According to r2SCAN+rVV10, AgPdTi2 (space group Fm-3m) has a density of states within about 0.2 eV of the Fermi energy of 0.991 states/eV per atom, a ⟨vF⟩ of 3.129 10⁵ m/s, a spin polarization around the Fermi energy of 33.07 % and a maximum site-projected spin moment of 0.929 Bohr magnetons.
At the HSE level, L12-ordered Fe3Pt (biaxial ε∥ = -1.5%, (111) plane) (remark: doubtful: the cells may be in different spin or electronic states, so their differences needn't come from the stated change) shows an energy relative to the unstrained structure of -32.85 meV per atom and an average in-plane stress (σxx + σyy)/2 (tensile > 0) of -5.120 GPa.